formula & space group & system & method & Γ_4ph/Γ_total of heat-carrying modes (300 K, BTE, ML potential) [%] & MFP below which phonons contribute 50% of κ_lat at 300 K (ML potential, BTE) [nm] \\
\hline
potassium tungstate (K2WO4) & Fd-3m & temperature: 300 & Boltzmann equation in PET-MAD, on a structure that the potential relaxed and DFT didn't & 16 & 9.7 \\